First-principles data

- Mg3Hg3CdPb [R-3m, rhombohedral]: DFT (PBEsol) V/N 22.0 A^3/atom
- AlB2-type TiB2: linear response in PBEsol λ 0.12
- Th2MgSi2 [P4/mbm, tetragonal]: DFT (PBEsol) volumetric mass density 7.93 g/cm3, total density of states (TDOS) at E_F 0.70 per eV per atom
- TaMoS4 [R3m]: r2SCAN+rVV10 largest site-resolved magnetic moment 0.27 Bohr magnetons, saturation magnetization 0.06 T, magnitude of the spin polarisation of the Fermi-level density of states 43 %, FM stabilisation energy against the most favourable competing order 0.0 meV per magnetic atom
- YbAgGe [P-62m, hexagonal]: r2SCAN meta-GGA (remark: the magnetic order is undecided) net magnetic moment μ 0.14 μB per atom
- Ac2MgSnO6 [R-3, rhombohedral]: r2SCAN meta-GGA volumetric mass density 8.55 g/cm3, energy relative to competing phases -56 meV atom⁻¹, cohesive energy per atom 5.98 eV/atom
- Y2TiSiO7 [Cm, monoclinic]: r2SCAN meta-GGA net magnetic moment μ 0.00 μB per atom
- K2CdSnO4 [C2, monoclinic]: r2SCAN meta-GGA heat of formation -1.61 eV/atom